non-crystalline In–Ga–Zn oxide with [In]:[Ga]:[Zn] = 2:1:3, O atom (bonded to 1 In and 3 Zn; 2.40 Å from the defect) at interstitial H (charge -1; as H on metal; nearest metals Zn at 1.6 Å, Zn at 1.9 Å, Zn at 2.1 Å, Zn at 2.3 Å and Zn at 3.0 Å)
functional: HSE06 on r2SCAN geometries
remark: such values missed their lab check; a learned potential made the glass; usually not the lowest form at this charge
quadrupole coupling C_Q of ¹⁷O: -2.80 MHz

*MoOCl3 → *MoOCl2 + *Cl on t-MoSi2(112) (tetragonal phase, Si-terminated)
functional: r2SCAN+rVV10//rev-vdW-DF2
remark: this method puts whole depositions too far uphill
reaction energy (each species adsorbed separately): -1.12 eV

non-crystalline In–Ga–Zn oxide with [In]:[Ga]:[Zn] = 1:3:6, O vacancy (charge +1; the missing O was bonded to 1 Ga and 2 Zn; nearest metals Zn at 1.7 Å, Ga at 1.7 Å, Zn at 2.3 Å, Zn at 2.6 Å and Ga at 3.3 Å)
functional: HSE06 on r2SCAN geometries
remark: not checked against measurements; a learned potential made the glass; this form is never the stable one in HSE06
standard deviation of the whole ESR pattern from In, Ga and H hyperfine splittings: 61.8 mT
standard deviation of the whole ESR pattern from In, Ga and H hyperfine splittings (without the nucleus that adds most): 3.4 mT
participation ratio of the spin (as a share of a cell of about 150 atoms): 0.045

amorphous In-Zn oxide (In:Zn = 5:1), O atom (bonded to 1 In and 2 Zn; 3.18 Å from the defect) at an O vacancy (charge 0; the missing O was bonded to 1 In and 2 Zn; nearest metals In at 1.7 Å, Zn at 1.7 Å, Zn at 2.6 Å, In at 3.5 Å and In at 3.6 Å)
functional: r²SCAN
remark: not checked against measurements; a learned potential made the glass; with the core hole its sign may differ
initial-state O 1s binding-energy shift (relative to its element's mean in the defect-free film): -0.36 eV
initial-state O 1s binding-energy shift (relative to the same atom without the defect): 0.08 eV

MgO (space group Fm-3m), Ca on Mg's site, neutral, 1e20 defects/cm³
functional: r2SCAN + T-matrix and Boltzmann transport
remark: this method missed its lab check
mean phonon-defect scattering rate from the mass change alone (2 THz): 0.041 ns⁻¹
mean phonon-defect scattering rate from the mass change alone (3 THz): 0.25 ns⁻¹
mean phonon-defect scattering rate from the mass change alone (4 THz): 1.0 ns⁻¹
mean phonon-defect scattering rate from the mass change alone (6 THz): 14 ns⁻¹
mean phonon-defect scattering rate from the mass change alone (8 THz): 50 ns⁻¹
mean phonon-defect scattering rate from the mass change alone (12 THz): 12 ns⁻¹

clean silicon (001) 2×1 surface with one germanium atom in the nearest like top-layer site not bonded to the site, reaction PH3(g) → PH2* + H* (dissociative adsorption) at the two atoms of one dimer (bare Si and bare Si), in-plane supercell area 2.36 nm²
functional: RPBE//r2SCAN+rVV10
remark: not checked against measurements; the adsorbed state is at another site
adsorption energy before reaction (negative if bound): -0.76 eV

H-passivated Si(001)-2×1, except at the reaction site, with a single subsurface Sb atom just below that site, reaction Cl* + H* → HCl(g) (recombinative desorption) at neighbouring atoms of two dimers in one row (Si-Cl and Si-H), in-plane supercell area 2.36 nm²
functional: r2SCAN+rVV10
remark: not checked against measurements
reaction energy (to the adsorbed products, before desorption): 1.97 eV

dizirconium silicide (space group I4/mcm, no. 140), Zr self-interstitial (Zr_i)
functional: PBEsol
remark: the same calculation in r2SCAN missed its lab check on diffusion in compounds; a lower path may exist
migration barrier (in the basal plane): 0.29 eV
activation energy of diffusion, formation plus migration (in the basal plane, stoichiometric crystal at 300 °C): 6.16 eV